Calculated properties

hybrid DFT (HSE06) run on HfO2 (Pca21), C on the O site neighboring Mg on the Hf site, most stable geometry for each charge state (remark: the supercell may bias an open shell's anisotropy; not checked against measurements) finished: Fermi level above EV at which the stable charge state changes between +2 and +1, for a hydrostatic volume change of -1.5% = 3.515 eV, Fermi level above EV at which the stable charge state changes between +2 and +1, for a hydrostatic volume change of +1.5% = 3.627 eV, thermodynamic transition level ε(+2/+1) relative to the valence band maximum under -2% biaxial strain in the (001) plane = 3.473 eV, thermodynamic transition level ε(+2/+1) relative to the valence band maximum under +2% biaxial strain in the (001) plane = 3.635 eV, Fermi level above EV at which the stable charge state changes between +2 and +1, at -1% strain under uniaxial stress along [100] = 3.511 eV, Fermi level above EV at which the stable charge state changes between +2 and +1, at +1% strain under uniaxial stress along [100] = 3.626 eV
hybrid DFT (HSE06) run on β-Si3N4, Se on the N site, most stable geometry for each charge state (remark: a doubtful state; its two charges lie on unlike sites or axes; not checked against measurements) finished: Fermi level above EV at which the stable charge state changes between -1 and -3, for a hydrostatic volume change of -1.5% = 4.427 eV, Fermi level above EV at which the stable charge state changes between -1 and -3, for a hydrostatic volume change of +1.5% = 4.647 eV, thermodynamic transition level ε(-1/-3) relative to the valence band maximum under +2% biaxial strain in the (001) plane = 5.150 eV, thermodynamic transition level (-1/-3) relative to the valence band maximum, uniaxial stress along [100] giving -1% strain, energetically preferred orientation = 4.457 eV, thermodynamic transition level (-1/-3) relative to the valence band maximum, uniaxial stress along [100] giving +1% strain, energetically preferred orientation = 4.635 eV
hybrid DFT (HSE06) run on diamond cubic Si (Fd-3m), interstitial Pt, in its lowest form at each charge finished: Fermi level above EV at which the stable charge state changes between +1 and 0, for a hydrostatic volume change of -1.5% = 0.021 eV, Fermi level above EV at which the stable charge state changes between +1 and 0, for a hydrostatic volume change of +1.5% = 0.041 eV, thermodynamic transition level (+1/0) relative to the valence band maximum, uniaxial stress along [110] giving +1% strain, energetically preferred orientation = 0.016 eV